First-principles data

Task: estimate the HSE06 result for C₁₁H₁₁NOS₂ (space group P1̄, no. 2).
Answer: theoretical bandgap energy 3.03 eV

Task: estimate the HSE06 result for CuK₂SbCl₆ (space group P1, no. 1).
Answer: theoretical bandgap energy 3.06 eV